{"compound": "SnTaS4", "space_group": "#11", "system": "two-dimensional structure, 2-layer slab", "method": "MVS", "workfunction [eV]": 5.78}
{"compound": "BaFe2H6", "system": "(10-11) film, about 9 Å thick (on the ordered crystal's own axes), with Cl for the outermost H", "method": "HSE06", "remark": "doubtful: the cells may differ in a second way, such as a distortion that only some of them made, so their differences needn't come from the stated change", "workfunction [eV]": 4.80}
{"compound": "Mo2Ta", "space_group": "#164", "system": "substitutional Mn impurity at the Mo site (Mn_Mo) (next to 2 Mo and 6 Ta), site fraction 1/24", "method": "PBEsol", "density of states within about 0.4 eV of the Fermi energy [states/eV per atom]": 0.560}
{"compound": "Ni3Co", "space_group": "#44", "method": "PET-OMat-S (machine-learned potential)", "formation energy per atom [eV/atom]": 0.02}
{"compound": "BiNi2SbAsP", "space_group": "#4", "method": "PET-OMat-S (machine-learned potential)", "Hill shear modulus [GPa]": 40.70, "E_VRH [GPa]": 107.5, "highest Γ-point phonon frequency of the simulation cell [cm^-1]": 289.3, "energy of mixing ΔE_mix (reference states: Ni2BiSbAs2 and Ni2BiSbP2, both in space group P21) [meV per atom]": 13.96, "Voigt-Reuss-Hill Poisson ratio ν_VRH": 0.320, "longitudinal wave velocity of the polycrystalline aggregate [km s⁻¹]": 4.287}
{"compound": "Ca3SiO4Br2", "space_group": "P-1", "method": "GAM", "calculated min. direct gap [eV]": 4.459}
{"compound": "VSe2H", "system": "two-dimensional structure", "method": "PBEsol", "IP [eV]": 5.76}
{"compound": "Na2NiPbO4", "space_group": "P2/m", "method": "r2SCAN+rVV10", "largest on-site spin moment [μB]": 1.675}